First-principles data

HISS gives a single oxygen vacancy with an added NH unit near the amorphous SiO2/amorphous InGaZnO4 heterointerface (6.4 Å into the amorphous InGaZnO4 from interface 1) (remark: one site in one model; a metastable level in HSE06; the passivant doesn't stay bonded at the defect; includes a wider rearrangement of the stack; an unsure charge correction; the same calculation in HSE06 missed its lab check) a +2/+1 CTL referenced to the VBM of amorphous InGaZnO4 of 2.52 eV. HISS predicts that carbon substituting for oxygen together with added fluorine near the amorphous Al2O3/amorphous InGaZnO4 interface (2.8 Å into the amorphous InGaZnO4 from interface 1) (remark: one site in one model; includes a wider rearrangement of the stack; an unsure charge correction; the same calculation in HSE06 missed its lab check) has a +4/+3 CTL referenced to the VBM of amorphous InGaZnO4 of 1.38 eV.